Simulation summary

* InGaP₂ (R3m): HISS computed band gap 2.10 eV [measured: InGaP2 (phase not stated): band gap 1.83 eV (p-type layer in tandem cell)]
* VAgZn2 (P4/mmm): AM05 computed band gap 0.00 eV
* InAl3PAs3 (Pmm2), -3% uniaxial strain along [010], other dimensions held: HSE06 computed band gap 1.70 eV
* Ca₂PtSn (P4/mmm): BLYP computed band gap 0.00 eV
* La₂AuAg₃ (Pmm2): BLYP computed band gap 0.00 eV
* Al₆PAs₄Sb (P3m1): HISS computed band gap 1.46 eV
* Hf₂TiSe₃Te₃ (P3m1), pressure: 1 GPa: N12-SX computed band gap 0.00 eV
* HfNbSiN (R3m): HSE12 computed band gap 0.00 eV